First-principles data

HSE predicts that oxygen-vacancy–hydrogen complex near the interface of an amorphous HfO2 film on amorphous SiO2 (0.3 Å into the a-HfO2 from interface 1) (remark: one site in one model; its depth differs with its charge; not checked against measurements) has a binding energy (positive if bound) relative to interstitial H 4.0 Å into the amorphous SiO2 (Fermi level at the CBM of amorphous HfO2) of 0.13 eV.